Simulation summary

formula, space group, system, functional, lowest optical phonon at the zone centre (negative if imaginary) [cm⁻¹]
BiSbAs2, R3m, -, rVV10, 37.85
Ti3W3Au2, R32, -, PET-MAD-S 1.6 (machine-learned potential), 83.32
Al3NPAs, P3m1, +1% isotropic strain within the (11-20) plane, GGA-PBEsol, 76.31
PdGe2TeS4Se, P1, -, rVV10, 73.44